Computed values

At the ωB97X-D3(BJ) level, gaseous MoCp2(NH2)2⁺ (doublet, rearranged, cation of: diamidobis(cyclopentadienyl)molybdenum) shows a Hirshfeld partial charge on molybdenum of 0.58 e and a Hirshfeld spin on Mo of 0.64.

According to ωB97X-D3(BJ), gaseous Mo(C6H6)(CO)⁺ (doublet, cation of: (benzene)(carbonyl)molybdenum) has a Hirshfeld partial charge on molybdenum of 0.62 e, a Hirshfeld charge on the benzene ligand of 0.35 e, a CO ligand charge (Hirshfeld) of 0.03 e, a Hirshfeld spin on Mo of 0.85, a Hirshfeld spin population on the benzene ligand of 0.15 and an unpaired spin population on the carbon monoxide ligand from Hirshfeld analysis of 0.00.